| compound | symmetry | theory | remark | formation energy referenced to the P6/mmm phases of BaAu$_5$ and SrAu$_5$ [meV per atom] |
|---|---|---|---|---|
| BaSrAu$_{10}$ | No. 191 | PBE | doubtful: it includes the strain energy of another functional's geometry | 1.000 |